| compound | symmetry | method | result |
|---|---|---|---|
| NaHoCl4 | P2/c, monoclinic | r²SCAN+rVV10 | DOS effective mass m_d* of the conduction band 2.7 m0; conduction band effective density of states N_c at 300 K 1.1e+20 per cm³; CB1–CB2 separation 0.00 eV; hole effective mass m_p* 5.1 m0; valence band DOS mass 8.2 m0; N_V (300 K) 5.9e+20 per cm³ |
| Sr(VO)2(PO4)2 | Fdd2 | r²SCAN+U | DOS effective mass m_d* of the conduction band 8.4 m0; conduction band effective density of states N_c at 300 K 6.1e+20 per cm³; energy distance to the next-lowest conduction band with the same spin orientation 0.00 eV; energy separation to the opposite-spin conduction band minimum 0.83 eV; hole effective mass m_p* 5.3 m0; valence band DOS mass 3.2 m0 |
| Cs2LiBaBr5 | Cmc21, orthorhombic | r²SCAN+rVV10 | DOS effective mass m_d* of the conduction band 1.1 m0; conduction band effective density of states N_c at 300 K 2.9e+19 per cm³; CB1–CB2 separation 0.09 eV; hole effective mass m_p* 13 m0; valence band DOS mass 14 m0; N_V (300 K) 1.3e+21 per cm³ |
| CoW(PO4)2 | P21/m | r²SCAN+U | DOS effective mass m_d* of the conduction band 5.0 m0; conduction band effective density of states N_c at 300 K 2.8e+20 per cm³; energy distance to the next-lowest conduction band with the same spin orientation 0.92 eV; hole effective mass m_p* 7.4 m0; valence band DOS mass 6.4 m0; N_V (300 K) 4.1e+20 per cm³ |
| Cs2NaAu3F12 | R-3, rhombohedral | DFT-r2SCAN | DOS effective mass m_d* of the conduction band 26 m0; conduction band effective density of states N_c at 300 K 3.3e+21 per cm³; CB1–CB2 separation 0.00 eV; hole effective mass m_p* 6.5 m0; valence band DOS mass 15 m0; N_V (300 K) 1.5e+21 per cm³ |
| SrCa2As2 | P-3m1 | r²SCAN+rVV10 | DOS effective mass m_d* of the conduction band 1.7 m0; conduction band effective density of states N_c at 300 K 5.4e+19 per cm³; CB1–CB2 separation 0.95 eV; hole effective mass m_p* 0.92 m0; valence band DOS mass 1.5 m0; N_V (300 K) 4.5e+19 per cm³ |
| LaYO2(O2) | Cm, monoclinic | DFT-r2SCAN | DOS effective mass m_d* of the conduction band 3.2 m0; conduction band effective density of states N_c at 300 K 1.4e+20 per cm³; CB1–CB2 separation 0.66 eV; hole effective mass m_p* 2.5 m0; valence band DOS mass 5.8 m0; N_V (300 K) 3.5e+20 per cm³ |
| CaCuPuS3 | Cmcm, orthorhombic | DFT-r2SCAN | DOS effective mass m_d* of the conduction band 6.4 m0; conduction band effective density of states N_c at 300 K 4.1e+20 per cm³; energy distance to the next-lowest conduction band with the same spin orientation 0.00 eV; energy separation to the opposite-spin conduction band minimum 0.66 eV; hole effective mass m_p* 1.2 m0; valence band DOS mass 1.6 m0 |